| Compound | Symmetry | System | Method | Remark | Result | experiment |
|---|---|---|---|---|---|---|
| trigonal Pt2NiCoAl6 | P3m1 | - | r2SCAN | - | atomic volume 15 Å^3/atom | - |
| triclinic ZnInGaSe3Te | P1 | - | HSE06 | - | me* 0.16 mₑ | - |
| BaAg2Si | R3m | - | r2SCAN | - | atomic volume 26 Å^3/atom | - |
| SrZrTeO6 | P312 | at 9 GPa | PBEsol | - | optical transition energy (median) 9.038 eV | - |
| CrPt | P4/mmm | -1% uniaxial strain along [001] | LDA | - | magnetic moment 0.0 μB/atom | - |
| Pb2Hg3S4Se | Imm2 | - | MS-PBEl | - | theoretical smallest direct gap 0.822 eV | - |
| tetragonal Co4Ag3 | I4/mmm | - | PET-OMat-S (machine-learned potential) | - | E_f 0.2 eV per atom | - |
| tetragonal NbWFe2Co8 | P-4m2 | biaxially strained by +0.75% in the (100) plane | CHGNet 0.3.0 (machine-learned potential) | - | atomic volume 12 Å^3/atom | - |
| hexagonal Ba5Ga5Sn | P-6m2 | biaxially strained by +2.4% in the (0001) plane | HSE06 | - | theoretical band gap Eg 0.0 eV | - |
| Sr2ScTaO6 | P4/mmm | - | mBJ | doubtful | me* 0.56 mₑ | - |
| tetragonal NpSi3 | P4/mmm | biaxially strained by +0.8% in the (001) plane | PBEsol+SOC | - | electronic DOS in a window of about ±0.4 eV centered on the Fermi energy 0.998 states/eV per atom; maximum local spin moment 1.389 μ_B; magnitude of the largest atomic orbital magnetic moment 1.116 μ_B | - |
| rhombohedral Na2InBiBr6 | R3 | - | PBEsol | - | atomic volume 33 Å^3/atom | - |
| tetragonal Sc5SbBi4 | I4/m | - | r2SCAN | - | ρ_calc 7.313 g/cm3; nearest-neighbor distance averaged over all atoms 2.974 Å; unit-cell parameter a 9.470 Å; c 5.988 Å; avg. NN distance at the Sc site (6 neighbors) 2.995 Å | - |
| chalcopyrite AgAlTe2 | - | - | LDA | - | theoretical band gap Eg 1.3 eV | band gap 2.27 eV (chalcopyrite, 300 K) |
| trigonal MoRuIrO6 | P-3m1 | at 6 GPa | PBEsol+DMFT | - | largest long-lived d-shell local moment in the paramagnetic state 1.837 μ_B; instantaneous d-shell moment (maximum over sites) 2.172 μ_B | - |
| trigonal Fe3Al2Si | P-3m1 | - | PBEsol | - | incompressibility 215 GPa | - |
| rhombohedral Sc4Pt2PdLi | R-3m | - | PET-OMat-S (machine-learned potential) | - | G_VRH 34.61 GPa; isotropic Young's modulus in the Voigt–Reuss–Hill (VRH) scheme 93.26 GPa; elastic constant C11 162.6 GPa; elastic constant C12 76.30 GPa; elastic constant C13 67.94 GPa; elastic constant C33 165.2 GPa | - |
| monoclinic K2N2Cl | C2/m | uniaxially strained by +1.5% along [100] | LDA | - | atomic volume 21 Å^3/atom | - |
| tetragonal TaMo3Ru10Co2 | I4/mmm | at 2.5 GPa | r2SCAN | - | unit-cell parameter a 5.381 Å; c 15.08 Å; ρ_calc 12.15 g/cm3; nearest-neighbor distance averaged over all atoms 2.637 Å; min. Ru–1NN distance 2.617 Å; distance from Ru to its farthest first-shell neighbor 2.746 Å | - |
| Ca2HfTiO6 | P4/mcc | - | evGW0@r2SCAN | - | theoretical band gap Eg 5.2 eV | - |
| Rb2CsRuF6 | Fm-3m | - | HSE03 | - | magnetic moment 0.1 μB/atom | - |
| tetragonal Sc2Ag | I4/mmm | - | AM05 | - | theoretical band gap Eg 0.0 eV | - |
| triclinic C14H4F6N4 | P-1 | - | PBEsol+D3 | - | theoretical smallest direct gap 1.889 eV | - |
| rhombohedral C3H12GaN | R3m | - | r2SCAN+D3(BJ) | - | theoretical band gap Eg 6.0 eV | - |